Simulation summary

## hydroxylated monoclinic HfO$_2$(-111) surface (2.3 terminal OH/nm², 2.3 bridging OH/nm²), surface Hf atom (bonded to 6 O, and to I of the adsorbate; 1.9 Å below the adsorbate-free surface's top heavy atom) beside intact adsorbed HI, surface concentration Γ = 0.76 nm⁻²
r²SCAN+rVV10 results
remark: at best metastable, as a reacted form is lower
shortest bond length Hf-O: 2.00 Å
longest bond length Hf-O: 2.25 Å
bond length Hf-I (to the adsorbate): 3.34 Å